Dy4MgSb5 in I4/m, No. 87
functional: r2SCAN
dysprosium d-orbital projected density of states at the Fermi energy: 0.18 per eV per Dy atom